Calculated properties

We ran HSE06 on PbAt2 (space group R-3m) and found that its calculated minimum vertical gap between the valence and conduction bands is 2.11 eV, its calculated band-gap energy (incl. SOC) is 0.76 eV and its calculated minimum direct band gap with spin-orbit coupling is 0.76 eV.
We ran HSE06 on CsErMnBr6 (space group P312) (remark: 4f levels left out) and found that its calculated minimum vertical gap between the valence and conduction bands is 4.93 eV.
When tetragonal Rb$_2$KCaF$_5$ (space group #123) is calculated with HSE06, the calculated minimum vertical gap between the valence and conduction bands is 7.40 eV and the calculated band-gap energy (incl. SOC) is 7.40 eV.
We ran HSE06 on triclinic C$_{19}$H$_{12}$BrN$_3$O$_2$ (space group #2) and found that its calculated minimum vertical gap between the valence and conduction bands is 2.19 eV and its calculated band-gap energy (incl. SOC) is 2.19 eV.